Q: What does optB88-vdW give for SrAg3 (#59) (remark: doubtful: it includes the strain energy of another functional's geometry)?
A: The energy relative to the R-3m structure is -5.95 meV/atom.

Task: estimate the hybrid DFT (HSE06) result for Na2O (#186).
Answer: energy relative to the R-3m structure 13.59 meV/atom

Task: estimate the SevenNet-0 (machine-learned potential) result for SnSb3 (Pmm2).
Answer: energy relative to the R-3m structure 7.27 meV/atom

Q: What does RPA@r²SCAN give for BSe (#194)?
A: The energy relative to the R-3m structure is 1282 meV/atom.

Task: estimate the WC result for VO (#186) (remark: doubtful: it includes the strain energy of another functional's geometry).
Answer: energy relative to the R-3m structure -12.61 meV/atom

Q: What does DFT (PBEsol) give for Au2Ag3 (P2/m)?
A: The energy relative to the R-3m structure is -5.76 meV/atom.

Q: What does PET-OMat-S (machine-learned potential) give for SeS2 (#194) (remark: doubtful: it includes the strain energy of another functional's geometry)?
A: The energy relative to the R-3m structure is 293.2 meV/atom.

Q: What does RPA@r²SCAN give for MgHf2N (#166) (initialized in the C2/m phase)?
A: The energy relative to the R-3m structure is -0.51 meV/atom.

Q: What does MEAM (force field) give for MnCo3 (#194)?
A: The energy relative to the R-3m structure is -2.05 meV/atom.

Task: estimate the LDA (VWN) result for PdSe (#225) (remark: doubtful: it includes the strain energy of another functional's geometry).
Answer: energy relative to the R-3m structure 11.99 meV/atom

Q: What does MACE-MPA-0+D3(BJ) (machine-learned potential) give for MgIn2Se4 (P-42m)?
A: The energy relative to the R-3m structure is 10.90 meV/atom.

Q: What does HSE12s give for NiTe2 (P63/mmc) (remark: doubtful: it includes the strain energy of another functional's geometry)?
A: The energy relative to the R-3m structure is 101.2 meV/atom.

Task: estimate the PET-OMat-S (machine-learned potential) result for ordered Mg0.5Cd0.5Cl (#12) (remark: doubtful: it includes the strain energy of another functional's geometry).
Answer: energy relative to the R-3m structure -1.69 meV/atom

Task: estimate the r²SCAN+rVV10 result for Pt3Ag5 (Cmmm) (remark: doubtful: it includes the strain energy of another functional's geometry).
Answer: energy relative to the R-3m structure 47.82 meV/atom

Q: What does WC give for Na5InF8 (I-4) (remark: doubtful: it includes the strain energy of another functional's geometry)?
A: The energy relative to the R-3m structure is 26.06 meV/atom.

Q: What does DFT (PBEsol) give for CrFe3 (P-6m2) (remark: doubtful)?
A: The energy relative to the R-3m structure is 8.61 meV/atom.